Computed values

Calculations on an O atom (neighbours In at 2.11 Å (which has 5 O), In at 2.11 Å (6 O), In at 2.14 Å (4 O); 2.98 Å from the defect) at an O vacancy (charge +1; the missing O was bonded to 3 In; nearest metals In at 1.9 Å, In at 2.2 Å, In at 2.3 Å, Ga at 3.0 Å and Zn at 3.1 Å) in amorphous In-Ga-Zn-O (In:Ga:Zn = 4:2:3) with HSE06 on r²SCAN geometries (remark: not checked against measurements; a learned potential made the glass; it may ionize in a larger cell; this form is never the stable one in HSE06) yield an isotropic ¹⁷O hyperfine constant a_iso of -56.7 MHz, a principal ¹⁷O hyperfine coupling constant of smallest magnitude of -46.8 MHz, an intermediate-magnitude ¹⁷O A-tensor principal component of -47.2 MHz and a ¹⁷O hyperfine coupling A_zz (largest-magnitude principal value) of -76.0 MHz.
Calculations on an O atom (neighbours Zn at 2.09 Å (which has 4 O), Ga at 2.12 Å (4 O), In at 2.16 Å (5 O), Zn at 2.32 Å (5 O); 2.39 Å from the defect) at an O vacancy (charge +1; the missing O was bonded to 2 Ga and 1 Zn; nearest metals Ga at 1.5 Å, Ga at 1.6 Å, Zn at 3.0 Å, Zn at 3.1 Å and Zn at 3.5 Å) in amorphous In-Ga-Zn-O (In:Ga:Zn = 1:3:6) with r2SCAN meta-GGA (remark: not checked against measurements; a learned potential made the glass; this form is never the stable one in HSE06) yield an isotropic ¹⁷O hyperfine constant a_iso of -101 MHz, a principal ¹⁷O hyperfine coupling constant of smallest magnitude of -85.0 MHz, an intermediate-magnitude ¹⁷O A-tensor principal component of -86.0 MHz and a ¹⁷O hyperfine coupling A_zz (largest-magnitude principal value) of -132 MHz.
With LAK on r²SCAN geometries, we obtain for an O atom (neighbours Zn at 2.03 Å (which has 5 O), Zn at 2.09 Å (4 O), In at 2.15 Å (5 O), In at 2.27 Å (5 O); 2.82 Å from the defect) at an O vacancy (charge +1; the missing O was bonded to 3 In and 1 Ga; nearest metals In at 2.1 Å, In at 2.3 Å, Ga at 2.3 Å, In at 2.5 Å and Ga at 3.4 Å) in amorphous InGaZnO4 (remark: not checked against measurements; a learned potential made the glass; it may ionize in a larger cell; this form is never the stable one in HSE06) an isotropic ¹⁷O hyperfine constant a_iso of -55.5 MHz, a principal ¹⁷O hyperfine coupling constant of smallest magnitude of -48.7 MHz, an intermediate-magnitude ¹⁷O A-tensor principal component of -49.1 MHz and a ¹⁷O hyperfine coupling A_zz (largest-magnitude principal value) of -68.8 MHz.
Calculations on an O atom (neighbours Ga at 1.87 Å (which has 4 O), Ga at 1.94 Å (4 O), Ga at 2.22 Å (6 O); H at 1.86 Å; 1.86 Å from the defect) with the most spin in its sphere at interstitial H (charge 0; as H on metal; nearest metals Ga at 1.8 Å, Ga at 2.3 Å, Ga at 2.7 Å, Ga at 3.0 Å and Ga at 3.0 Å) in non-crystalline Ga2O3 with LAK on r²SCAN geometries (remark: a learned potential made the glass; this form is never the stable one in HSE06) yield an isotropic ¹⁷O hyperfine constant a_iso of -112 MHz, a principal ¹⁷O hyperfine coupling constant of smallest magnitude of -52.0 MHz, an intermediate-magnitude ¹⁷O A-tensor principal component of -53.0 MHz and a ¹⁷O hyperfine coupling A_zz (largest-magnitude principal value) of -233 MHz.
With r2SCAN meta-GGA, we obtain for an O atom (neighbours Ga at 1.83 Å (which has 4 O), Ga at 1.88 Å (3 O), Zn at 2.09 Å (4 O); 2.89 Å from the defect) at an O vacancy (charge +1; the missing O was bonded to 3 Ga; nearest metals Ga at 1.6 Å, Ga at 2.3 Å, Ga at 2.5 Å, Ga at 2.9 Å and Ga at 3.3 Å) in amorphous Ga-Zn oxide (Ga:Zn = 5:1) (remark: not checked against measurements; a learned potential made the glass; it may ionize in a larger cell; this form is never the stable one in HSE06) an isotropic ¹⁷O hyperfine constant a_iso of -65.1 MHz, a principal ¹⁷O hyperfine coupling constant of smallest magnitude of -54.2 MHz, an intermediate-magnitude ¹⁷O A-tensor principal component of -54.6 MHz and a ¹⁷O hyperfine coupling A_zz (largest-magnitude principal value) of -86.5 MHz.
With LAK on r²SCAN geometries, we obtain for an O atom (neighbours Ga at 1.90 Å (which has 4 O), Zn at 2.03 Å (4 O), Ga at 2.03 Å (5 O), In at 2.19 Å (5 O); 2.37 Å from the defect) at an O vacancy (charge +1; the missing O was bonded to 1 In and 2 Ga; nearest metals Ga at 1.8 Å, In at 2.1 Å, Ga at 2.6 Å, Ga at 3.4 Å and Ga at 3.7 Å) in amorphous In-Ga-Zn-O (In:Ga:Zn = 2:3:1) (remark: not checked against measurements; a learned potential made the glass; this form is never the stable one in HSE06) an isotropic ¹⁷O hyperfine constant a_iso of -87.0 MHz, a principal ¹⁷O hyperfine coupling constant of smallest magnitude of -79.0 MHz, an intermediate-magnitude ¹⁷O A-tensor principal component of -79.0 MHz and a ¹⁷O hyperfine coupling A_zz (largest-magnitude principal value) of -102 MHz.
Calculations on an O atom (neighbours Ga at 1.89 Å (which has 5 O), In at 2.07 Å (5 O), In at 2.19 Å (5 O); 2.36 Å from the defect) at an O vacancy (charge +1; the missing O was bonded to 1 In and 2 Ga; nearest metals Ga at 1.8 Å, Ga at 1.9 Å, In at 2.0 Å, Ga at 3.0 Å and Ga at 3.3 Å) in indium gallium oxide (amorphous, 1 In per 2 Ga) with HSE06 on r²SCAN geometries (remark: not checked against measurements; a learned potential made the glass; this form is never the stable one in HSE06) yield an isotropic ¹⁷O hyperfine constant a_iso of -89.0 MHz, a principal ¹⁷O hyperfine coupling constant of smallest magnitude of -76.0 MHz, an intermediate-magnitude ¹⁷O A-tensor principal component of -78.0 MHz and a ¹⁷O hyperfine coupling A_zz (largest-magnitude principal value) of -113 MHz.
Calculations on an O atom (neighbours Ga at 1.89 Å (which has 5 O), Zn at 2.04 Å (4 O), Ga at 2.08 Å (5 O), In at 2.25 Å (5 O); H at 2.21 Å; 2.21 Å from the defect) at interstitial H (charge 0; as H on metal; nearest metals Zn at 1.8 Å, Zn at 2.1 Å, Ga at 2.4 Å, Zn at 2.4 Å and Zn at 2.9 Å) in amorphous In-Ga-Zn oxide (In:Ga:Zn = 1:1:4) with HSE06 on r²SCAN geometries (remark: a learned potential made the glass; this form is never the stable one in HSE06) yield an isotropic ¹⁷O hyperfine constant a_iso of -28.8 MHz, a principal ¹⁷O hyperfine coupling constant of smallest magnitude of -10.0 MHz, an intermediate-magnitude ¹⁷O A-tensor principal component of -10.1 MHz and a ¹⁷O hyperfine coupling A_zz (largest-magnitude principal value) of -66.2 MHz.
Calculations on an O atom (neighbours Ga at 1.89 Å (which has 4 O), Zn at 1.95 Å (4 O), Zn at 1.99 Å (4 O); 2.45 Å from the defect) with the most spin in its sphere at interstitial H (charge 0; as H on metal; nearest metals Zn at 1.6 Å, Ga at 2.6 Å, Zn at 3.2 Å, Ga at 3.4 Å and In at 3.4 Å) in amorphous In-Ga-Zn-O (In:Ga:Zn = 1:2:1) with LAK on r²SCAN geometries (remark: a learned potential made the glass; the structure isn't a minimum in HSE06; this form is never the stable one in HSE06) yield an isotropic ¹⁷O hyperfine constant a_iso of -78.0 MHz, a principal ¹⁷O hyperfine coupling constant of smallest magnitude of -34.0 MHz, an intermediate-magnitude ¹⁷O A-tensor principal component of -34.0 MHz and a ¹⁷O hyperfine coupling A_zz (largest-magnitude principal value) of -167 MHz.
Calculations on an O atom (neighbours Zn at 1.90 Å (which has 4 O), Zn at 1.96 Å (4 O), In at 2.10 Å (5 O), Zn at 2.13 Å (4 O); 2.4 Å from the defect) at interstitial H (charge 0; as H on metal; nearest metals Zn at 1.7 Å, In at 2.2 Å, Zn at 2.4 Å, Zn at 2.6 Å and Zn at 3.2 Å) in amorphous In-Ga-Zn oxide (In:Ga:Zn = 1:1:2) with HSE06 on r²SCAN geometries (remark: a learned potential made the glass; the structure isn't a minimum in HSE06; this form is never the stable one in HSE06) yield an isotropic ¹⁷O hyperfine constant a_iso of -47.4 MHz, a principal ¹⁷O hyperfine coupling constant of smallest magnitude of -27.3 MHz, an intermediate-magnitude ¹⁷O A-tensor principal component of -27.6 MHz and a ¹⁷O hyperfine coupling A_zz (largest-magnitude principal value) of -87.3 MHz.
With r2SCAN meta-GGA, we obtain for an O atom (neighbours Ga at 1.87 Å (which has 5 O), Ga at 2.00 Å (5 O), In at 2.25 Å (6 O); 2.87 Å from the defect) at an O vacancy holding one H (charge 0; as H on metal; the missing O was bonded to 1 In, 1 Ga and 1 Zn; nearest metals Ga at 1.9 Å, In at 2.0 Å, Zn at 2.3 Å, In at 2.8 Å and Ga at 3.0 Å) in amorphous In-Ga-Zn-O (In:Ga:Zn = 3:2:1) (remark: not checked against measurements; a learned potential made the glass; it may ionize in a larger cell; this form is never the stable one in HSE06) an isotropic ¹⁷O hyperfine constant a_iso of -41.0 MHz, a principal ¹⁷O hyperfine coupling constant of smallest magnitude of -34.4 MHz, an intermediate-magnitude ¹⁷O A-tensor principal component of -34.5 MHz and a ¹⁷O hyperfine coupling A_zz (largest-magnitude principal value) of -54.1 MHz.
With r2SCAN meta-GGA, we obtain for an O atom (neighbours Zn at 2.04 Å (which has 5 O), Zn at 2.05 Å (4 O), In at 2.22 Å (6 O), In at 2.31 Å (5 O), In at 2.61 Å (6 O); H at 2.25 Å; 2.25 Å from the defect) at interstitial H (charge 0; as H on metal; nearest metals Zn at 1.7 Å, Zn at 2.2 Å, Zn at 2.6 Å, In at 2.6 Å and Zn at 2.6 Å) in indium zinc oxide (amorphous, 1 In per 5 Zn) (remark: a learned potential made the glass; this form is never the stable one in HSE06) an isotropic ¹⁷O hyperfine constant a_iso of -32.5 MHz, a principal ¹⁷O hyperfine coupling constant of smallest magnitude of -16.9 MHz, an intermediate-magnitude ¹⁷O A-tensor principal component of -17.0 MHz and a ¹⁷O hyperfine coupling A_zz (largest-magnitude principal value) of -63.6 MHz.
Calculations on an O atom (neighbours Ga at 1.87 Å (which has 4 O), Zn at 2.01 Å (5 O), In at 2.14 Å (4 O); 5.27 Å from the defect) at an O vacancy holding one H (charge 0; as H on metal; the missing O was bonded to 2 Ga and 1 Zn; nearest metals Ga at 1.9 Å, Zn at 1.9 Å, Ga at 2.5 Å, Ga at 3.2 Å and In at 3.4 Å) in amorphous In-Ga-Zn oxide (In:Ga:Zn = 1:3:2) with HSE06 on r²SCAN geometries (remark: not checked against measurements; a learned potential made the glass; this form is never the stable one in HSE06) yield an isotropic ¹⁷O hyperfine constant a_iso of -110 MHz, a principal ¹⁷O hyperfine coupling constant of smallest magnitude of -92.0 MHz, an intermediate-magnitude ¹⁷O A-tensor principal component of -92.0 MHz and a ¹⁷O hyperfine coupling A_zz (largest-magnitude principal value) of -147 MHz.
With HSE06 on r²SCAN geometries, we obtain for an O atom (neighbours Zn at 1.95 Å (which has 4 O), Zn at 2.09 Å (4 O), In at 2.15 Å (5 O), Zn at 2.16 Å (4 O); 2.66 Å from the defect) at interstitial H (charge 0; as H on metal; nearest metals Zn at 1.7 Å, Ga at 3.0 Å, Zn at 3.4 Å, In at 3.4 Å and In at 3.5 Å) in amorphous In-Ga-Zn-O (In:Ga:Zn = 2:1:2) (remark: a learned potential made the glass; the structure isn't a minimum in HSE06; this form is never the stable one in HSE06) an isotropic ¹⁷O hyperfine constant a_iso of -41.2 MHz, a principal ¹⁷O hyperfine coupling constant of smallest magnitude of -23.7 MHz, an intermediate-magnitude ¹⁷O A-tensor principal component of -24.2 MHz and a ¹⁷O hyperfine coupling A_zz (largest-magnitude principal value) of -75.7 MHz.
With r2SCAN meta-GGA, we obtain for an O atom (neighbours Ga at 1.82 Å (which has 3 O), Zn at 1.94 Å (4 O), Zn at 2.02 Å (4 O); 5.92 Å from the defect) at an O vacancy holding one H (charge 0; as H on metal; the missing O was bonded to 1 Ga and 3 Zn; nearest metals Ga at 1.7 Å, Zn at 2.2 Å, Zn at 2.3 Å, Zn at 2.7 Å and Zn at 3.3 Å) in gallium zinc oxide (amorphous, 1 Ga per 5 Zn) (remark: not checked against measurements; a learned potential made the glass; it may ionize in a larger cell; this form is never the stable one in HSE06) an isotropic ¹⁷O hyperfine constant a_iso of -46.6 MHz, a principal ¹⁷O hyperfine coupling constant of smallest magnitude of -29.3 MHz, an intermediate-magnitude ¹⁷O A-tensor principal component of -29.7 MHz and a ¹⁷O hyperfine coupling A_zz (largest-magnitude principal value) of -81.0 MHz.
Calculations on an O atom (neighbours Ga at 1.85 Å (which has 4 O), Ga at 1.85 Å (4 O), In at 2.13 Å (4 O); 2.86 Å from the defect) at an O vacancy (charge +1; the missing O was bonded to 1 In and 2 Ga; nearest metals Ga at 1.8 Å, In at 2.0 Å, Ga at 2.5 Å, Ga at 3.4 Å and Ga at 3.5 Å) in indium gallium oxide (amorphous, 1 In per 5 Ga) with r2SCAN meta-GGA (remark: not checked against measurements; a learned potential made the glass) yield an isotropic ¹⁷O hyperfine constant a_iso of -84.0 MHz, a principal ¹⁷O hyperfine coupling constant of smallest magnitude of -73.0 MHz, an intermediate-magnitude ¹⁷O A-tensor principal component of -74.0 MHz and a ¹⁷O hyperfine coupling A_zz (largest-magnitude principal value) of -106 MHz.
With LAK on r²SCAN geometries, we obtain for an O atom (neighbours Ga at 1.83 Å (which has 3 O), Ga at 1.86 Å (4 O), Zn at 1.94 Å (4 O); 5.49 Å from the defect) at an O vacancy holding one H (charge 0; as H on metal; the missing O was bonded to 3 Ga; nearest metals Ga at 1.8 Å, Ga at 1.9 Å, Ga at 2.3 Å, Zn at 3.1 Å and Zn at 3.2 Å) in gallium zinc oxide (amorphous, 1 Ga per 1 Zn) (remark: not checked against measurements; a learned potential made the glass; this form is never the stable one in HSE06) an isotropic ¹⁷O hyperfine constant a_iso of -45.9 MHz, a principal ¹⁷O hyperfine coupling constant of smallest magnitude of -28.4 MHz, an intermediate-magnitude ¹⁷O A-tensor principal component of -29.0 MHz and a ¹⁷O hyperfine coupling A_zz (largest-magnitude principal value) of -80.4 MHz.
Calculations on an O atom (neighbours Ga at 1.81 Å (which has 4 O), Zn at 1.89 Å (3 O), Zn at 1.96 Å (4 O); 3.1 Å from the defect) at an O vacancy (charge +1; the missing O was bonded to 2 Ga and 1 Zn; nearest metals Zn at 1.9 Å, Ga at 2.1 Å, Ga at 2.3 Å, Ga at 3.5 Å and Zn at 3.8 Å) in gallium zinc oxide (amorphous, 2 Ga per 1 Zn) with r2SCAN meta-GGA (remark: not checked against measurements; a learned potential made the glass; this form is never the stable one in HSE06) yield an isotropic ¹⁷O hyperfine constant a_iso of -53.7 MHz, a principal ¹⁷O hyperfine coupling constant of smallest magnitude of -43.3 MHz, an intermediate-magnitude ¹⁷O A-tensor principal component of -43.6 MHz and a ¹⁷O hyperfine coupling A_zz (largest-magnitude principal value) of -74.2 MHz.
With r2SCAN meta-GGA, we obtain for an O atom (neighbours Zn at 1.92 Å (which has 4 O), Zn at 1.95 Å (4 O), In at 2.20 Å (5 O), In at 2.28 Å (5 O); 2.63 Å from the defect) at an O vacancy holding two H (charge +1; as two H on metals; the missing O was bonded to 1 In, 1 Ga and 2 Zn; nearest metals In at 1.8 Å, Zn at 2.2 Å, Zn at 2.2 Å, Ga at 2.3 Å and Zn at 3.5 Å) in amorphous In-Ga-Zn-O (In:Ga:Zn = 2:1:1) (remark: a learned potential made the glass; the structure isn't a minimum in HSE06; this form is never the stable one in HSE06) an isotropic ¹⁷O hyperfine constant a_iso of -16.1 MHz, a principal ¹⁷O hyperfine coupling constant of smallest magnitude of -3.1 MHz, an intermediate-magnitude ¹⁷O A-tensor principal component of -3.3 MHz and a ¹⁷O hyperfine coupling A_zz (largest-magnitude principal value) of -41.9 MHz.
Calculations on an O atom (neighbours Zn at 2.01 Å (which has 4 O), In at 2.15 Å (5 O), Zn at 2.22 Å (4 O), In at 2.22 Å (4 O); 3.47 Å from the defect) at an O vacancy (charge +1; the missing O was bonded to 4 In; nearest metals In at 2.1 Å, In at 2.2 Å, In at 2.5 Å, In at 2.6 Å and In at 3.6 Å) in amorphous In-Ga-Zn-O (In:Ga:Zn = 3:1:1) with HSE06 on r²SCAN geometries (remark: not checked against measurements; a learned potential made the glass; the structure isn't a minimum in HSE06; this form is never the stable one in HSE06) yield an isotropic ¹⁷O hyperfine constant a_iso of -83.0 MHz, a principal ¹⁷O hyperfine coupling constant of smallest magnitude of -64.0 MHz, an intermediate-magnitude ¹⁷O A-tensor principal component of -65.0 MHz and a ¹⁷O hyperfine coupling A_zz (largest-magnitude principal value) of -119 MHz.
Calculations on an O atom (neighbours Ga at 1.87 Å (which has 4 O), In at 2.19 Å (5 O), In at 2.26 Å (4 O), In at 2.65 Å (6 O); 3.09 Å from the defect) at an O vacancy (charge +1; the missing O was bonded to 2 In and 1 Ga; nearest metals Ga at 1.7 Å, In at 1.9 Å, In at 2.7 Å, Ga at 3.1 Å and Ga at 3.3 Å) in amorphous In-Ga oxide (In:Ga = 1:1) with r2SCAN meta-GGA (remark: not checked against measurements; a learned potential made the glass; this form is never the stable one in HSE06) yield an isotropic ¹⁷O hyperfine constant a_iso of -63.4 MHz, a principal ¹⁷O hyperfine coupling constant of smallest magnitude of -46.0 MHz, an intermediate-magnitude ¹⁷O A-tensor principal component of -46.0 MHz and a ¹⁷O hyperfine coupling A_zz (largest-magnitude principal value) of -98.2 MHz.
Calculations on an O atom (neighbours Zn at 1.92 Å (which has 4 O), Zn at 2.10 Å (4 O), In at 2.12 Å (5 O), In at 2.29 Å (4 O); 2.8 Å from the defect) at an O vacancy (charge +1; the missing O was bonded to 3 In and 1 Zn; nearest metals In at 1.9 Å, In at 2.1 Å, In at 2.7 Å, Zn at 2.7 Å and In at 3.6 Å) in amorphous In-Ga-Zn-O (In:Ga:Zn = 5:1:3) with r2SCAN meta-GGA (remark: not checked against measurements; a learned potential made the glass; it may ionize in a larger cell; this form is never the stable one in HSE06) yield an isotropic ¹⁷O hyperfine constant a_iso of -49.8 MHz, a principal ¹⁷O hyperfine coupling constant of smallest magnitude of -40.7 MHz, an intermediate-magnitude ¹⁷O A-tensor principal component of -41.0 MHz and a ¹⁷O hyperfine coupling A_zz (largest-magnitude principal value) of -67.8 MHz.
Calculations on an O atom (neighbours Ga at 1.83 Å (which has 3 O), Ga at 1.86 Å (4 O), Zn at 1.98 Å (4 O); 3.03 Å from the defect) at an O vacancy holding two H (charge +1; as H2; the missing O was bonded to 3 Ga; nearest metals Ga at 1.9 Å, Ga at 2.4 Å, Ga at 2.8 Å, Ga at 3.0 Å and Ga at 3.2 Å) in amorphous In-Ga-Zn-O (In:Ga:Zn = 1:4:1) with LAK on r²SCAN geometries (remark: not checked against measurements; a learned potential made the glass; this form is never the stable one in HSE06) yield an isotropic ¹⁷O hyperfine constant a_iso of -61.9 MHz, a principal ¹⁷O hyperfine coupling constant of smallest magnitude of -50.8 MHz, an intermediate-magnitude ¹⁷O A-tensor principal component of -51.3 MHz and a ¹⁷O hyperfine coupling A_zz (largest-magnitude principal value) of -83.6 MHz.
Calculations on an O atom (neighbours Zn at 1.95 Å (which has 4 O), In at 2.10 Å (4 O), In at 2.14 Å (5 O); 2.85 Å from the defect) at an O vacancy (charge +1; the missing O was bonded to 3 In and 1 Zn; nearest metals Zn at 1.8 Å, In at 2.3 Å, In at 2.5 Å, In at 2.8 Å and In at 2.9 Å) in amorphous In-Ga-Zn oxide (In:Ga:Zn = 5:1:6) with LAK on r²SCAN geometries (remark: not checked against measurements; a learned potential made the glass; it may ionize in a larger cell; this form is never the stable one in HSE06) yield an isotropic ¹⁷O hyperfine constant a_iso of -64.1 MHz, a principal ¹⁷O hyperfine coupling constant of smallest magnitude of -53.0 MHz, an intermediate-magnitude ¹⁷O A-tensor principal component of -53.1 MHz and a ¹⁷O hyperfine coupling A_zz (largest-magnitude principal value) of -86.1 MHz.